First-principles data

Formula & Case & Theory & Remark & d$_{min}$ to surface O [angstrom] & net Bader charge of the cluster [e] & Hirshfeld net spin population N↑ − N↓ of the cluster [μB] & Cluster adhesion energy referenced to the unrelaxed gas-phase cluster in its supported shape (positive means bound) [eV] \\
\hline
a 5-atom Cu cluster on α-cristobalite SiO2(101) with 2.4 OSiMe3 and 2.4 OH per nm² & lowest flat-lying form & r2SCAN+rVV10 & may include a change of the surface itself; an atom lies within the surface; the flat form isn't level & 2.03 & 0.18 & 0.7 & 1.68 \\